Within transition-state theory on rev-vdW-DF2//r²SCAN+rVV10, the reaction Ru(tmm)(CO)3 → Ru(tmm)(CO)2* + CO (Ru(tmm)(CO)3 = tricarbonyl(trimethylenemethane)ruthenium) on TiN(111) capped with a complete NH layer in place of the next N layer (at a gas pressure of 10 Pa, in a 0.93 nm² simulation cell) (remark: this method missed its lab check on sticking probabilities; a product has no bond to the surface, and might desorb) is found to have a log10 of the net rate per site in s⁻¹, ignoring competing reactions (150 °C) of -14.4, a log10 of the net rate per site in s⁻¹, ignoring competing reactions (250 °C) of -11.4, a log10 of the net rate per site in s⁻¹, ignoring competing reactions (350 °C) of -9.4 and a log10 of the net rate per site in s⁻¹, ignoring competing reactions (450 °C) of -7.9.

The reaction N-H* + HfCl4 → N-HfCl3* + HCl at a full inhibitor layer of aniline (bound by aniline + NH2* → C6H6N* + NH3; 3.8 per nm²), less one molecule per cell, on aminated (001) facet of monoclinic HfO₂ with bridge sites occupied by NH₂ at 3.8 groups/nm² and OH at 3.8 groups/nm² (at a gas pressure of 10 Pa, in a 1.06 nm² simulation cell) was studied in transition-state theory on r²SCAN+rVV10 (remark: not checked against measurements; the slab has a lower form; with estimated vibrations), where its log10 of the net rate per site in s⁻¹, ignoring competing reactions (150 °C) equals -3.1, its log10 of the net rate per site in s⁻¹, ignoring competing reactions (250 °C) equals 0.0 and its log10 of the net rate per site in s⁻¹, ignoring competing reactions (350 °C) equals 2.1.

The reaction [C4H9S]* + Ru(tmm)(CO)3 → [C4H9S]Ru(tmm)(CO)2* + CO (Ru(tmm)(CO)3 = tricarbonyl(trimethylenemethane)ruthenium) at a full inhibitor layer of butanethiol (bound by BuSH → C4H9S* + ½ H2; 6.1 per nm²), less one molecule per cell, on bare W(110) (1.48 nm² cell) was studied in r²SCAN+rVV10 (remark: not checked against measurements; from a constrained structure, not a true saddle; the reference layer relaxed to a lower form; the top may be a constrained point on the way into the layer), where its transition-state energy (relative to the separated reactants) equals 1.64 eV.

Tetrakis(dimethylamido)hafnium adsorbed on a full inhibitor layer of 1,3-diisopropylimidazol-2-ylidene (bound by IiPr → C9H15N2* + ½ H2; 1.9 per nm²) on clean Ru(0001) (at a gas pressure of 10 Pa, in a 1.57 nm² simulation cell) was studied in transition-state theory on rev-vdW-DF2//r²SCAN+rVV10 (remark: not checked against measurements; with estimated vibrations), where its log10 of the equilibrium fractional coverage by the intact molecule, ignoring reactions (250 °C) equals -10.0.

Within rev-vdW-DF2//r²SCAN+rVV10, the reaction O-[C3H9Si]* + HfCl4 → O-HfCl3* + [C3H9Si]Cl at a full inhibitor layer of (dimethylamino)trimethylsilane (bound by SiMe3(NMe2) + H* → SiC3H9* + C2H7N; 2.5 per nm²), less one molecule per cell, on OH-terminated α-cristobalite SiO₂(101) (single silanols, 4.9 OH/nm²) (supercell area of 1.63 nm²) (remark: not checked against measurements) is found to have a transition-state energy (relative to the separated reactants) of 1.16 eV, an activation barrier (from the adsorbed state) of 2.07 eV, a reaction energy (from the separated reactants to the adsorbed products) of -0.60 eV and a reaction energy (from the separated reactants to the separated products) of -0.03 eV.

The reaction Ru(tmm)(CO)3 → Ru(tmm)(CO)2* + CO* (Ru(tmm)(CO)3 = tricarbonyl(trimethylenemethane)ruthenium) at a full inhibitor layer of butyltrihydroxysilane (bound by Si(nBu)(OH)3 → SiC4H11O3* + ½ H2; 5.4 per nm²) on clean Cu(111) (supercell area of 1.48 nm²) was studied in optB88-vdW//r²SCAN+rVV10 (remark: not checked against measurements; a surface atom is drawn up, over an unknown barrier; from a constrained structure, not a true saddle; its electronic state is in doubt; the reference layer relaxed to a lower form), where its transition-state energy (relative to the separated reactants) equals 3.12 eV, its activation barrier (from the adsorbed state) equals 3.55 eV and its shift of the transition-state energy by the inhibitor (inhibited less uninhibited surface, each at its best site) equals 3.17 eV.

Within transition-state theory on optB88-vdW//r²SCAN+rVV10 (no better than guessing on published processes), the initial uptake of tricarbonyl(2,3-dimethylbutadiene)ruthenium with no inhibitor on bare NiAl(110) versus methylated amorphous SiO2 (a model of SiOCH), with 2.8 Si-CH3 and 1.4 OH per nm² (precursor at 10 Pa) (remark: r2SCAN+rVV10 missed its lab check on sticking probabilities; first steps on ideal surfaces, not a film's selectivity; one patch of a glass that a learned potential made; the slab may have a lower form; this approach missed its lab check on selectivity; uptake on NiAl(110) may be too high; uptake on SiOCH may be too low) is found to have a log10 of the uptake rate on NiAl(110) over that on SiOCH (150 °C) of 10.5.